adsorbed HBr on Si-terminated Mo$_5$Si$_3$(110) by rev-vdW-DF2 -> Br–H bond length in the adsorbate 1.56 Å